Formula & Symmetry & Functional & v_L (polycrystal) [km s⁻¹] & S-wave velocity V_S of the polycrystalline aggregate [km s⁻¹] & Θ_D (elastic) [K] \\
\hline
ReNF & I4/m & PBE, from the elastic constants & 3.92 & 1.95 & 262 \\